Calculated properties

clean Si(001)-2×1, reaction NH3(g) → NH2* + H* (dissociative adsorption) at neighbouring atoms of two dimers in one row (bare Si and bare Si), 2.36 nm² cell by r2SCAN+rVV10 (remark: this method missed its lab check on barriers; a state with two lone dangling bonds may have a lower, spin-polarized form) => activation energy from the adsorbed state 0.88 eV, E$_{TS}$ relative to separated reactants -0.77 eV, reverse barrier height E$_{b}$,rev 1.43 eV
CH2CCHC(CH2)OH adsorbed on Ni/Si-terminated NiSi(010) (axes b < a < c) by detailed balance with unit sticking on rev-vdW-DF2 (remark: this method missed its lab check on binding energies) => lg(k$_{des}$/s⁻¹) at T = 200 °C -16.1, lg(k$_{des}$/s⁻¹) at T = 300 °C -9.9, lg(k$_{des}$/s⁻¹) at T = 400 °C -5.5
tetragonal (P42/nmc) HfO2 with Y on 6.25% of the cation sites and V on 6.25% of the cation sites, stress-free, one quasi-random Hf28Y2V2O64 cell by DFT-HSE06 (remark: not checked against measurements; the tetragonal cell is distorted, and is tetragonal only on average) => ⟨ε$_{∞}$⟩ 4.47
ZnO, nearest-neighbor Ag$_\text{Zn}$–N$_\text{O}$ pair, charge 0, spin 1, about C1 symmetry, nucleus: N with 3 Zn at 1.97 to 2.08 Å and 1 Ag at 2.02 Å, part of the defect and with the most spin by DD-PBE0 on HSE06 geometries (remark: the ground state is unsure) => isotropic hyperfine parameter A$_{iso}$ of ¹⁴N 15.9 MHz, ¹⁴N dipolar HFCC A$_{dip}$ (A∥ = A$_{iso}$ + 2A_dip) -12.9 MHz, C$_{Q}$(¹⁴N) -4.51 MHz, net spin within the atom's Voronoi cell 1.024 electrons
gaseous Ru(acac)(CO), name: (acetylacetonato)(carbonyl)ruthenium by binary-encounter-Bethe (BEB) theory on G0W0 levels//ωB97X-D3(BJ) (remark: not checked against measurements) => peak electron-impact TICS 26.2 Å², electron kinetic energy at the ionisation cross-section peak (E$_{peak}$) 79 eV
cubic CaF$_{2}$, vacancy-assisted diffusion of substitutional nickel on calcium sites, path: the lowest for long-range travel, charge -2 by DFT-PBEsol (remark: a rival form or path lies close; the supercell may bias an open shell's anisotropy; not checked against measurements) => lowest principal value of the migration dipole tensor, P$_{saddle}$ − ⟨P$_{ground}$⟩ with the ground state averaged over its orientations (positive when it dilates the lattice) -2.0 eV, intermediate principal value of the saddle-point elastic dipole tensor relative to the orientation-averaged ground state (positive = expansive) 7.1 eV, largest principal value of the saddle-point elastic dipole tensor relative to the orientationally averaged ground-state dipole tensor (positive for lattice expansion) 13.5 eV
amorphous oxide with a metal composition of In:Ga:Zn = 2:1:3, O atom (bonded to 1 In, 1 Ga and 2 Zn; 3.15 Å from the defect) at interstitial H (charge -1; as H on metal; nearest metals In at 1.9 Å, In at 2.5 Å, In at 2.5 Å, Zn at 2.5 Å and Ga at 2.7 Å) by HSE06 on r2SCAN geometries (remark: such values missed their lab check; a learned potential made the glass; usually not the lowest form at this charge) => ¹⁷O C_Q -2.22 MHz
β-Si$_{3}$N$_{4}$(0001) slab with 6.0 NH$_{2}$ and 6.0 NH surface sites per nm², reaction N-H* + Mg(EtCp)2 → N-Mg(EtCp)* + EtCpH (first ligand exchange), 1.50 nm² surface cell by HSE06-D3(BJ)//r2SCAN+rVV10 with a ωB97M-V cluster correction (remark: r2SCAN+rVV10 missed its lab check on barriers; includes a rearrangement after desorption) => maximum rise in energy from any state to a later one on the full reaction and desorption profile 1.43 eV
perovskite-structured KTaO$_{3}$, (110) film at -2% biaxial strain, space group Cmmm by r2SCAN+rVV10 (remark: not checked against measurements) => strain-induced energy change ΔE from the zero-stress state 71.9 meV per formula unit, mean biaxial stress (negative if compressive) -9.4 GPa
dissociation of adsorbed HI into adsorbed H and I on Mo(110) with 4.5 preadsorbed N(CH$_{3}$)$_{2}$ per nm², 1.12 nm² surface supercell by harmonic transition-state theory on rev-vdW-DF2 (remark: this method missed its lab check on clean surfaces' barriers; the layer rearranges into a higher form than its reference, and a lower one may exist; any barrier to entering the layer is left out; the saddle is mainly another motion than the bond's breaking) => log₁₀ of the reaction probability per gas-surface collision at 300 °C, without blocking by the layer -0.7
orthorhombic Ni$_{2}$Si [No. 62], Ge$_\text{Ni}$, most favorable crystallographically distinct site by DFT-r2SCAN (remark: not checked against measurements) => solution energy of Ge relative to bulk Ge and bulk Ni 2.63 eV
gaseous BH2(NiPr2), name: (diisopropylamino)borane by binary-encounter-Bethe (BEB) theory on Hartree-Fock orbitals with an ωB97M-V threshold (remark: not checked against measurements) => electron kinetic energy at the ionisation cross-section peak (E$_{peak}$) 76 eV